DFT results

BaCu8P4 (I4/m) by r²SCAN -> imaginary part of the dielectric constant due to interband transitions at 3 eV 14, imaginary part of the dielectric constant due to interband transitions at 5 eV 6.9
Nb2MoSn (P42/mmc) by r²SCAN -> imaginary part of the dielectric constant due to interband transitions at 0.5 eV 88, imaginary part of the dielectric constant due to interband transitions at 0.75 eV 63, imaginary part of the dielectric constant due to interband transitions at 1 eV 46, imaginary part of the dielectric constant due to interband transitions at 1.25 eV 42, imaginary part of the dielectric constant due to interband transitions at 1.5 eV 37, imaginary part of the dielectric constant due to interband transitions at 2 eV 26